r2SCAN+D3(BJ)-ATM run on laurionite-type BaHOI, Y_Ba, site fraction 1/8 finished: substitution energy E_sub = 1.8 eV
r²SCAN run on Ag3PS4 (space group Pmn21), Ca substituting for Ag (site 2 of 2), 1 in 12 finished: substitution energy E_sub = -2.2 eV